Simulation summary

bare Ru(0001) vs. a-HfO2 (6.7 OH/nm²), initial uptake of tetrakis(dimethylamido)hafnium after the inhibitor iodoethane (100 Pa; a layer with a one-molecule gap in each cell wherever it stays), precursor gas at 10 Pa
functional: transition-state theory on rev-vdW-DF2//r²SCAN+rVV10 (no better than guessing on published processes)
remark: this method missed its lab check on sticking probabilities; first steps on ideal surfaces, not a film's selectivity; one patch of a glass that a learned potential made; this approach missed its lab check on selectivity; uptake on HfO2 may be too low; uptake on Ru(0001) may be too high
log10 of the uptake rate ratio of Ru(0001) to HfO2 at 150 °C: -4.2
log10 of the uptake rate ratio of Ru(0001) to HfO2 at 250 °C: -5.4
log10 of the uptake rate ratio of Ru(0001) to HfO2 at 350 °C: -6.1